DFT results

| formula | space group | case | theory | remark | principal ²⁹Si hyperfine value (smallest in size) [MHz] | principal ²⁹Si hyperfine value (middle in size) [MHz] | principal ²⁹Si hyperfine value (largest in size) [MHz] |
|---|---|---|---|---|---|---|---|
| diamond cubic Si | Fd-3m | interstitial Os, charge -1, spin 1/2, about D2d symmetry, nucleus: Si with 4 Si at 2.35 to 2.36 Å, 4.49 Å from the atom with the most spin, mean of 8 alike | hybrid DFT (HSE06) | the isotropic part lacks core polarization | -19.6 | -20.5 | -24.1 |